- the gas-phase dissociation SnMe(NH2)3⁻ → SnMe(NH2)2⁻ + NH2: ωB97M-V//ωB97X-D3(BJ) (remark: not checked against measurements; the ion is at best metastable) dissociation energy at 0 K 1.17 eV
- the gas-phase dissociation WHCl3⁻ → WHCl2 + Cl⁻: ωB97M-V//ωB97X-D3(BJ) (remark: not checked against measurements) dissociation energy at 0 K 2.63 eV
- the gas-phase dissociation WMe⁺ → W⁺ + CH3: ωB97M-V//ωB97X-D3(BJ) (remark: not checked against measurements) dissociation energy at 0 K 2.99 eV
- gas-phase dissociation GeMe2I⁺ → GeMe2⁺ + I: ωB97M-V//ωB97X-D3(BJ) (remark: not checked against measurements) dissociation energy at 0 K 2.86 eV
- the gas-phase dissociation CHF=CH⁺ (rearranged) → C2H2⁺ + F, parent molecule: 2-fluorovinyl radical: ωB97M-V//ωB97X-D3(BJ) (remark: not checked against measurements) dissociation energy at 0 K 4.61 eV
- the gas-phase dissociation GaMe2I⁻ → GaMeI⁻ + CH3: ωB97M-V//ωB97X-D3(BJ) (remark: not checked against measurements) dissociation energy at 0 K 1.65 eV
- gas-phase reaction CHFClBr⁻ (weakly bound complex) → CFClBr⁻ + H: ωB97M-V//ωB97X-D3(BJ) (remark: not checked against measurements) dissociation energy at 0 K 2.93 eV
- W(CO)₃⁻(g) → W(CO)₂⁻(g) + CO(g): ωB97M-V//ωB97X-D3(BJ) (remark: not checked against measurements; spin-contaminated) dissociation energy at 0 K 2.71 eV
- removal of one neutral hydrogen atom from PHF₂⁺ in vacuum to leave PF₂⁺: ωB97M-V//ωB97X-D3(BJ) (remark: not checked against measurements) dissociation energy at 0 K 1.53 eV
- gas-phase dissociation SiI(OMe)2⁺ → Si(OMe)2 + I⁺: ωB97M-V//ωB97X-D3(BJ) (remark: not checked against measurements) dissociation energy at 0 K 4.97 eV
- bond cleavage in isolated CuI⁻ to give Cu + I⁻: ωB97M-V//ωB97X-D3(BJ) (remark: not checked against measurements) dissociation energy at 0 K 1.19 eV
- the gas-phase dissociation BBrI⁺ → BI + Br⁺: ωB97M-V//ωB97X-D3(BJ) (remark: not checked against measurements) dissociation energy at 0 K 7.66 eV
- Te(OH)⁻ + O dissociation channel of isolated TeO(OH)⁻: ωB97M-V//ωB97X-D3(BJ) (remark: not checked against measurements) dissociation energy at 0 K 3.60 eV
- gas-phase dissociation BMe(PH3)⁺ (rearranged) → BMe⁺ + PH3: ωB97M-V//ωB97X-D3(BJ) (remark: not checked against measurements; a structure keeps a stray imaginary mode) dissociation energy at 0 K 3.14 eV
- gas-phase dissociation SiHEt⁻ → SiH⁻ + C2H5: ωB97M-V//ωB97X-D3(BJ) (remark: not checked against measurements) dissociation energy at 0 K 2.54 eV
- gas-phase dissociation Mg(NH2)(NEt2)⁻ → Mg(NH2) + NEt2⁻: ωB97M-V//ωB97X-D3(BJ) (remark: not checked against measurements) dissociation energy at 0 K 2.47 eV
- gas-phase dissociation ZnH(vinyl)⁻ → ZnH⁻ + C2H3: ωB97M-V//ωB97X-D3(BJ) (remark: not checked against measurements; more diffuse functions might bind the anion more; the ion is at best metastable) dissociation energy at 0 K 2.24 eV
- the gas-phase dissociation TiMeF3⁺ → TiMeF2 + F⁺: ωB97M-V//ωB97X-D3(BJ) (remark: not checked against measurements) dissociation energy at 0 K 13.02 eV
- gas-phase dissociation Ir(allyl)(CO)3⁺ → Ir(allyl)(CO)2 + CO⁺: ωB97M-V//ωB97X-D3(BJ) (remark: not checked against measurements) dissociation energy at 0 K 7.50 eV
- the gas-phase dissociation GeCl(OH)⁻ → Ge(OH) + Cl⁻: ωB97M-V//ωB97X-D3(BJ) (remark: not checked against measurements) dissociation energy at 0 K 1.46 eV
- gas-phase dissociation ReMe3⁺ → ReMe2 + CH3⁺: ωB97M-V//ωB97X-D3(BJ) (remark: not checked against measurements) dissociation energy at 0 K 5.73 eV
- gas-phase dissociation RuCpEt(CO)⁻ (rearranged) → RuCp(CO)⁻ + C2H5: ωB97M-V//ωB97X-D3(BJ) (remark: not checked against measurements) dissociation energy at 0 K 2.56 eV
- gas-phase dissociation TaF5(NH3)⁺ (in loosely held pieces) → TaF4(NH3)⁺ + F: ωB97M-V//ωB97X-D3(BJ) (remark: not checked against measurements) dissociation energy at 0 K 2.04 eV
- the gas-phase dissociation Zr(OH)3⁺ → Zr(OH)2 + OH⁺: ωB97M-V//ωB97X-D3(BJ) (remark: not checked against measurements; a ground state's spin is unsure) dissociation energy at 0 K 12.40 eV
- gas-phase dissociation Ir(C5Me5)(CO)⁻ → Ir(CO)⁻ + C5Me5: ωB97M-V//ωB97X-D3(BJ) (remark: not checked against measurements) dissociation energy at 0 K 3.67 eV
- the gas-phase dissociation CF2BrCF2Br⁻ → CF2BrCF2 + Br⁻, parent molecule: 1,2-dibromotetrafluoroethane: ωB97M-V//ωB97X-D3(BJ) (remark: not checked against measurements) dissociation energy at 0 K 0.82 eV
- gas-phase dissociation MoCl4(OiPr)⁺ → MoCl3(OiPr)⁺ + Cl: ωB97M-V//ωB97X-D3(BJ) (remark: not checked against measurements; far from the other functionals; the ion is at best metastable) dissociation energy at 0 K 1.55 eV
- TiClBr₂⁻ + Br dissociation channel of isolated TiClBr₃⁻: ωB97M-V//ωB97X-D3(BJ) (remark: not checked against measurements; unsure, as CCSD(T) disagrees) dissociation energy at 0 K 3.72 eV
- gas-phase dissociation SnEtCl⁻ → SnCl⁻ + C2H5: ωB97M-V//ωB97X-D3(BJ) (remark: not checked against measurements) dissociation energy at 0 K 2.08 eV
- gas-phase unimolecular decomposition of the IrH(CO)₄ cation to Ir(CO)₄ + H⁺: ωB97M-V//ωB97X-D3(BJ) (remark: not checked against measurements) dissociation energy at 0 K 8.58 eV
- formation of the OH⁻ fragment ion from gas-phase TaO(OH)₃⁻ by neutral loss of TaO(OH)₂: ωB97M-V//ωB97X-D3(BJ) (remark: not checked against measurements; the ion is at best metastable) dissociation energy at 0 K 3.55 eV
- the gas-phase dissociation AuI⁻ → Au⁻ + I: ωB97M-V//ωB97X-D3(BJ) (remark: not checked against measurements; includes a large, rough spin-orbit shift) dissociation energy at 0 K 2.37 eV